DFT results

Within r2SCAN on r2SCAN+rVV10 geometries, a surface N atom (bonded to H and Al, and to Hf of the adsorbate; 0.1 Å above the adsorbate-free surface's top heavy atom) beside the adsorbed product of the step N-H* + N-Hf(NH2)3* → (N)2Hf(NH2)2* + NH3 (earlier: HfCl4 binds at N-H and loses Cl as HCl, then NH3 replaces the grafted group's Cl with NH2, releasing HCl (three times)) on AlN(101̄0) with one NH₂ on each surface Al atom and one H on each surface N atom (coverage 1.08 per nm²) (remark: the product may have lower forms) is found to have a ground-state Bader charge of N of -1.73 e and a net Bader charge of the core-ionized nitrogen atom, core-hole charge included of -1.41 e. A surface N atom (bonded to 2 Si, and to In of the adsorbate; 1.5 Å below the adsorbate-free surface's top heavy atom) beside the adsorbed product of the step N-InMe2* + NH3 → N-InMe(NH2)* + CH4 (earlier: InMe3 binds at N-H and loses Me as CH4) on β-Si₃N₄(0001) (6.0 NH₂/nm², 6.0 NH/nm²) (coverage 0.67 per nm²) was studied in r2SCAN on r2SCAN+rVV10 geometries (remark: the product may have lower forms), where its ground-state Bader charge of N equals -2.13 e and its net Bader charge of the core-ionized nitrogen atom, core-hole charge included equals -1.63 e.